crystal & symmetry & system & functional & calculated bandgap energy [eV] \\
\hline
As3 S1 Sc4 & Cmmm & +2% (001) biaxial strain, out-of-plane dimension fixed & HSE & 0.00 \\
ordered Sr$_{0.25}$Ba$_{0.75}$S & Cmmm & - & r²SCAN & 2.60 \\
In1 Mg3 Pd3 & R$\bar{3}$m & - & r²SCAN & 0.00 \\
Al1 Au2 In1 S2 Se2 & C2 & ε$_{biax}$ = -3% in the (010) plane & HSE & 2.65 \\